Simulation summary

PBEsol+SOC gives Pd6NiBi [P4/mmm, tetragonal] a density of states N(E) averaged over approximately EF ± 0.2 eV of 1.405 states/eV per atom, a largest on-site spin moment of 0.668 μB and a maximum absolute local orbital moment of 0.090 μB.
DFT-HSE06 gives Pb4Cd2Te5Se [C2/m, monoclinic] a mean atomic volume of 31.7 Å3/atom.
DFT-PBEsol gives LaCuAuSn2 [I-4m2, tetragonal] a ΔHf of -0.53 eV/atom.
PET-MAD-S 1.6 (machine-learned potential) gives SrAg2GeS3Se [P1] a mean atomic volume of 23.4 Å3/atom.
optB88-vdW gives CsGeI2Br [Pmmm] a lowest zone-center optical phonon frequency (negative if imaginary) of -102.2 cm⁻¹.
DFT-PBEsol predicts that Fe4PtPd [F-43m, cubic] (remark: without LO-TO splitting) has a highest Γ-point phonon frequency of 346 cm⁻¹.
r²SCAN+rVV10 gives Ba2FePtN [P4/mmm] (at 4 GPa) a mean atomic volume of 22.1 Å3/atom.
PBEsol+D3 gives Al8P7As [Fmm2] (on the lattice of Ga8P7As) a calculated min. direct gap of 1.381 eV.
vdW-DF-cx gives BaSrMgS2I2 [Cmcm, orthorhombic] (remark: doubtful: it includes the strain energy of another functional's geometry) an energy relative to the I4mm ordering of 2.181 meV/atom.
r²SCAN+D3(BJ) gives TaW3Se7Te [P3m1] a density of states N(E) averaged over approximately EF ± 0.4 eV of 0.242 states/eV per atom.
DFT-PBEsol gives Eu2Zn7Al [P-4m2, tetragonal] (uniaxially strained by -1% along [110]) (remark: doubtful) a density of states N(E) averaged over approximately EF ± 0.2 eV of 1.167 states/eV per atom and a spin polarization P close to the Fermi level of 54.25 %.
DFT (LDA) gives Pd4Cu [I4/m, tetragonal] a density of states N(E) averaged over approximately EF ± 0.2 eV of 1.677 states/eV per atom.